Calculated properties

Formula  Functional  Interface energy [J/m²]
Zr2Pd on an AlN (000-1) substrate  r2SCAN  1.59
Nb6C5 on GaN(0001)  r2SCAN  0.12
ZrZn on AlGaN2(10-10)  r2SCAN  -0.45
Ni2Ga3 on an AlGaN2 (0001) substrate  r2SCAN  1.60
Au3Zn on a 6H-SiC (000-1) substrate  r2SCAN  1.61
Cu on a β-Ga2O3 (001) substrate  r2SCAN  2.00
SrGe on a 4H-SiC (000-1) substrate  r2SCAN  1.74
Zr3Au on a 3C-SiC (110) substrate  r2SCAN  1.25
Sb on a ZnTe (001) substrate  r2SCAN  0.64
HfSn on a diamond (100) substrate  r2SCAN  3.76
HfNi2Si2 on a Si (111) substrate  r2SCAN  1.34
Ho on a CdTe (001) substrate  r2SCAN  -1.67
ScGe on an AlGaSb2 (001) substrate  r2SCAN  0.18
C49-TiSi2 on a 6H-SiC (0001) substrate  r2SCAN  1.53
Ta2B on an InAlAs2 (001) substrate  r2SCAN  1.46
LuB2 on a Si (111) substrate  r2SCAN  1.00